Calculated properties

## tetragonal Ba₅SrAuScHf₂Ti₂O₁₈ in I4̄m2
DFT (r2SCAN) results
magnetization M: 0.0 μ_B/atom

## CoAgSnGe2 in P-421m
DFT (r2SCAN) results
ρ: 8.21 g cm⁻³
energy relative to competing phases: 200 meV atom⁻¹
atomisation energy per atom: 3.57 eV/atom
DOS at E_F: 0.39 per eV per atom

## WSb2Se5 in P3
r2SCAN+rVV10 results
ρ: 6.50 g cm⁻³
energy relative to competing phases: 50 meV atom⁻¹
atomisation energy per atom: 3.80 eV/atom

## trigonal Co₄Sn₅ in P3̄m1
DFT (r2SCAN) results
computed VBM–CBM gap: 0.0 eV

## trigonal CrRuTe₃ in P3̄1c
r2SCAN+rVV10 results
formation energy from the elements: -0.3 eV/atom

## orthorhombic NbIrCu in Pnma
DFT (r2SCAN) results
magnetization M: 0.0 μ_B/atom

## orthorhombic Ni₃GaP₃ in Imm2
a learned potential, harmonic, on a structure that the potential relaxed and DFT didn't results
lowest Γ-point optical phonon frequency from a machine-learned potential (negative if imaginary): 13 cm-1
highest Γ-point phonon frequency without LO-TO splitting (machine-learning potential): 529 cm-1
minimum phonon frequency over cell-doubling q-points with a machine-learned interatomic potential (negative values denote imaginary frequencies): 6 cm-1
wavenumber of the largest imaginary mode from a machine-learned force field (written as negative, 0 if absent): 0 cm-1
phonon ω_max (MLIP): 529 cm-1
average phonon frequency from a machine-learning interatomic potential: 247 cm-1

## Na3CrF5 in Cm
r2SCANh results
computed VBM–CBM gap: 3.0 eV

## tetragonal NdCoSi in I4₁md
DFT (r2SCAN) results
volume: 20 Å3/atom

## monoclinic Ti₂NbO₅ in Cc
r2SCAN+U results
volume: 11 Å3/atom

## Ti2TcO6 in P2/m, (100) surface
DFT (r2SCAN) results
surface formation energy: 1.1 J/m²

## orthorhombic ordered Ge₀.₇₅Si₀.₂₅ in Pmma
DFT (r2SCAN) results
formation energy from the elements: 0.0 eV/atom

## Y2PtSe5 in P-3m1
r2SCAN+rVV10 results
formation energy from the elements: -1.4 eV/atom

## FeGe4As in P3m1
DFT (r2SCAN) results
formation energy from the elements: 0.1 eV/atom

## hexagonal TiVN₂ in P6₃/mmc
DFT (r2SCAN) results
computed VBM–CBM gap: 0.0 eV

## 2H-WS₂ in P6₃/mmc, scheme: MBD-FI, parts: layers
HSE06+MBD-FI (on r2SCAN+D4's structures) results
interlayer binding energy (HSE06+MBD-FI): 18.6 meV/Å²